Simulation summary

compound & space group & functional & width of the hyperbolic region [eV] & avg. Im ε_inter for λ from 800 to 2500 nm \\
\hline
Co2Ni2Ga & R-3m & DFT (r2SCAN) & 0.00 & 51 \\
Sc6Cu5Al & Cmmm & DFT (r2SCAN) & 0.00 & 25 \\